Computed values

According to r²SCAN, Ag5Au3S4 [P1, #1] has a mean Bader atomic volume of silver of 18.9 Å3, a mean Bader atomic volume of gold of 24.4 Å3 and a mean Bader atomic volume of sulfur of 21.0 Å3. According to r²SCAN+rVV10, Tl2Ac2Ti3O10 [I4/mmm, #139] has a mean Bader atomic volume of thallium of 26.4 Å3, a mean Bader atomic volume of actinium of 19.3 Å3, a mean Bader atomic volume of titanium of 6.9 Å3 and a mean Bader atomic volume of oxygen of 12.5 Å3. According to r²SCAN+rVV10, K2AgZnCl5 [Cmc21, #36] has a mean Bader atomic volume of potassium of 20.1 Å3, a mean Bader atomic volume of silver of 20.4 Å3, a mean Bader atomic volume of zinc of 12.2 Å3 and a mean Bader atomic volume of chlorine of 30.3 Å3. At the r²SCAN level, CsZn2In2F7 [R32, #155] shows a mean Bader atomic volume of cesium of 38.2 Å3, a mean Bader atomic volume of zinc of 11.8 Å3, a mean Bader atomic volume of indium of 32.6 Å3 and a mean Bader atomic volume of fluorine of 16.8 Å3. According to r²SCAN+rVV10, CsBi3S5 [Pnma, #62] has a mean Bader atomic volume of cesium of 38.1 Å3, a mean Bader atomic volume of bismuth of 22.4 Å3 and a mean Bader atomic volume of sulfur of 30.7 Å3. At the r²SCAN+U level, quadruple perovskite PrCu3Mn4O12 [Im-3, #204] shows a mean Bader atomic volume of praseodymium of 14.3 Å3, a mean Bader atomic volume of copper of 9.4 Å3, a mean Bader atomic volume of manganese of 6.8 Å3 and a mean Bader atomic volume of oxygen of 10.5 Å3. According to r²SCAN+rVV10, BaAg2(CO3)2 [P-3] has a mean Bader atomic volume of silver of 21.1 Å3, a mean Bader atomic volume of barium of 24.1 Å3, a mean Bader atomic volume of carbon of 2.9 Å3 and a mean Bader atomic volume of oxygen of 15.1 Å3. At the r²SCAN+rVV10 level, SnTe [Pnma] shows a mean Bader atomic volume of tin of 26.8 Å3 and a mean Bader atomic volume of tellurium of 37.6 Å3. According to r²SCAN+rVV10, C10H13NO5 [P-1, #2] has a mean Bader atomic volume of carbon of 9.3 Å3, a mean Bader atomic volume of hydrogen of 4.6 Å3, a mean Bader atomic volume of oxygen of 16.6 Å3 and a mean Bader atomic volume of nitrogen of 12.8 Å3. According to r²SCAN, HfZr5Rh6 [C2/m, #12] has a mean Bader atomic volume of hafnium of 12.6 Å3, a mean Bader atomic volume of zirconium of 13.8 Å3 and a mean Bader atomic volume of rhodium of 22.3 Å3. According to r²SCAN, Li6NI3 [I4/m, #87] has a mean Bader atomic volume of lithium of 4.1 Å3, a mean Bader atomic volume of nitrogen of 31.8 Å3 and a mean Bader atomic volume of iodine of 53.0 Å3. At the r²SCAN+rVV10 level, Sc2BrCl3 [C2/m, #12] shows a mean Bader atomic volume of scandium of 11.7 Å3, a mean Bader atomic volume of bromine of 32.4 Å3 and a mean Bader atomic volume of chlorine of 28.7 Å3. According to r²SCAN+rVV10, C11H11NO6 [P-1, #2] has a mean Bader atomic volume of carbon of 8.6 Å3, a mean Bader atomic volume of hydrogen of 5.4 Å3, a mean Bader atomic volume of oxygen of 16.6 Å3 and a mean Bader atomic volume of nitrogen of 7.1 Å3. According to r²SCAN+U, NiPO4 [C2, #5] has a mean Bader atomic volume of nickel of 10.1 Å3, a mean Bader atomic volume of phosphorus of 2.7 Å3 and a mean Bader atomic volume of oxygen of 15.3 Å3. At the r²SCAN level, Mg7Ag2 [P-3m1] shows a mean Bader atomic volume of magnesium of 11.6 Å3 and a mean Bader atomic volume of silver of 44.7 Å3. At the r²SCAN level, Au2Al [Pnma, #62] shows a mean Bader atomic volume of gold of 21.8 Å3 and a mean Bader atomic volume of aluminum of 6.4 Å3. At the r²SCAN level, PdInSn [Fmmm, #69] shows a mean Bader atomic volume of palladium of 19.1 Å3, a mean Bader atomic volume of indium of 20.6 Å3 and a mean Bader atomic volume of tin of 22.0 Å3. According to r²SCAN, SrAgAuZn [R3m] has a mean Bader atomic volume of strontium of 20.7 Å3, a mean Bader atomic volume of silver of 26.2 Å3, a mean Bader atomic volume of gold of 29.9 Å3 and a mean Bader atomic volume of zinc of 18.2 Å3. According to r²SCAN+rVV10, C11H12Cl3N2O2PS [P-1, #2] has a mean Bader atomic volume of carbon of 10.2 Å3, a mean Bader atomic volume of hydrogen of 5.9 Å3, a mean Bader atomic volume of phosphorus of 4.4 Å3, a mean Bader atomic volume of oxygen of 18.3 Å3, a mean Bader atomic volume of nitrogen of 13.6 Å3 and a mean Bader atomic volume of sulfur of 26.5 Å3. At the r²SCAN level, Ba3Ag9In2 [Immm, #71] shows a mean Bader atomic volume of barium of 26.8 Å3, a mean Bader atomic volume of silver of 24.5 Å3 and a mean Bader atomic volume of indium of 24.7 Å3. According to r²SCAN+rVV10, BaLaAgS3 [Pnma, #62] has a mean Bader atomic volume of silver of 19.7 Å3, a mean Bader atomic volume of barium of 26.7 Å3, a mean Bader atomic volume of lanthanum of 20.6 Å3 and a mean Bader atomic volume of sulfur of 29.6 Å3. At the r²SCAN+U level, MnAlSiO5 [Pnnm, #58] shows a mean Bader atomic volume of manganese of 7.9 Å3, a mean Bader atomic volume of aluminum of 3.5 Å3, a mean Bader atomic volume of silicon of 2.8 Å3 and a mean Bader atomic volume of oxygen of 14.9 Å3. At the r²SCAN level, Cu2Cd Laves phase [P63/mmc, #194] shows a mean Bader atomic volume of copper of 13.0 Å3 and a mean Bader atomic volume of cadmium of 16.9 Å3. According to r²SCAN, Sc8P3Se4S [R-3m, #166] has a mean Bader atomic volume of scandium of 11.0 Å3, a mean Bader atomic volume of phosphorus of 27.3 Å3, a mean Bader atomic volume of selenium of 29.1 Å3 and a mean Bader atomic volume of sulfur of 25.5 Å3. At the r²SCAN level, YSc2InC [P4/mmm, #123] shows a mean Bader atomic volume of yttrium of 15.9 Å3, a mean Bader atomic volume of scandium of 12.6 Å3, a mean Bader atomic volume of indium of 42.4 Å3 and a mean Bader atomic volume of carbon of 18.9 Å3. At the r²SCAN level, La3CuGa3 [C2/m, #12] shows a mean Bader atomic volume of lanthanum of 25.5 Å3, a mean Bader atomic volume of copper of 20.2 Å3 and a mean Bader atomic volume of gallium of 26.8 Å3. According to r²SCAN, CaSc2S4 [Pnma, #62] has a mean Bader atomic volume of calcium of 13.5 Å3, a mean Bader atomic volume of scandium of 10.1 Å3 and a mean Bader atomic volume of sulfur of 27.9 Å3. According to r²SCAN, Nb8RhSi2Sb4 [I-42m] has a mean Bader atomic volume of niobium of 15.6 Å3, a mean Bader atomic volume of rhodium of 20.4 Å3, a mean Bader atomic volume of silicon of 15.5 Å3 and a mean Bader atomic volume of antimony of 23.9 Å3. At the r²SCAN level, Cu2RhSeS2 [C2/m, #12] shows a mean Bader atomic volume of copper of 13.2 Å3, a mean Bader atomic volume of rhodium of 14.5 Å3, a mean Bader atomic volume of selenium of 20.4 Å3 and a mean Bader atomic volume of sulfur of 23.2 Å3. At the r²SCAN level, Y3Pt2AuZn3 [P-62m, #189] shows a mean Bader atomic volume of yttrium of 15.0 Å3, a mean Bader atomic volume of platinum of 28.3 Å3, a mean Bader atomic volume of gold of 25.8 Å3 and a mean Bader atomic volume of zinc of 16.9 Å3. According to r²SCAN, LaFe6Si6 [P6/mmm, #191] has a mean Bader atomic volume of lanthanum of 17.7 Å3, a mean Bader atomic volume of iron of 11.5 Å3 and a mean Bader atomic volume of silicon of 14.9 Å3. According to r²SCAN+U, LaCu3Ni4O12 [Im-3, #204] has a mean Bader atomic volume of lanthanum of 15.3 Å3, a mean Bader atomic volume of copper of 8.7 Å3, a mean Bader atomic volume of nickel of 7.3 Å3 and a mean Bader atomic volume of oxygen of 10.0 Å3.